First-principles data

crystal  space group  case  experiment  method  result
monoclinic ordered Sn$_{0.25}$Ge$_{0.5}$Si$_{0.25}$Se$_{2}$  P2, no. 3  Sb$_\text{Se}$ defect (next to 1 Si and 1 Sn), on 1 of 16 sublattice sites  -  evGW@r²SCAN  calculated widest gap near the Fermi level 1.467 eV; calculated gap between filled and empty levels 1.467 eV
monoclinic Ge$_{3}$S$_{2}$Se  P2$_{1}$/m, no. 11  Cl$_\text{S}$ defect (site 2 of 2), on 1 of 8 sublattice sites  -  MS0  calculated widest gap near the Fermi level 0.404 eV; calculated gap between filled and empty levels 0.000 eV
WSTe  -  Bi$_\text{Te}$ defect in a sheet, on 1 of 12 sublattice sites  -  HISS  calculated widest gap near the Fermi level 0.791 eV; calculated gap between filled and empty levels 0.721 eV; net spin moment of the cell 1 μB; largest spin moment on one atom 0.264 μB
tetragonal Ga$_{2}$SrO$_{4}$  I$\bar{4}$2d, no. 122  Sr$_\text{i}^{0}$ defect, 28-atom simulation cell  undoped Ga2SrO4 (phase not stated): optical gap 4.7 eV (optical absorption)  HSE06  calculated widest gap near the Fermi level 2.663 eV; calculated gap between filled and empty levels 2.663 eV
Cd3Tl2Sb3  P-1  Al substituting for Cd (3-fold site), 1 in 12  -  HSE06  calculated widest gap near the Fermi level 0.247 eV; calculated gap between filled and empty levels 0.000 eV
tetragonal YLaO$_{2}$Te  I4mm, no. 107  S$_\text{Te}$ defect, on 1 of 5 sublattice sites  -  HSE06  calculated widest gap near the Fermi level 2.662 eV; calculated gap between filled and empty levels 2.662 eV
Cd5ZnS4Te2  P3m1  neutral S vacancy (site 2 of 4), 36-atom cell  -  HSEsol  calculated widest gap near the Fermi level 0.669 eV; calculated gap between filled and empty levels 0.669 eV
monoclinic Zn$_{5}$MgSSe$_{5}$  Pm, no. 6  v$_\text{Se}^{0}$ defect (site 2 of 5), 24-atom simulation cell  -  HSE06  calculated widest gap near the Fermi level 2.053 eV; calculated gap between filled and empty levels 2.053 eV